DFT results

Ti3Ba4O10 [Fmm2], iron on the titanium site (FeTi), 8c position, (x, y, z) = (0, 0.14, 0.49) by r2SCAN with HSE06 band edges → classical energy barrier to non-radiative electron capture by the defect in charge state 0 0.20 eV, peak emission energy Eem for electron capture at charge 0 (if radiative) 0.97 eV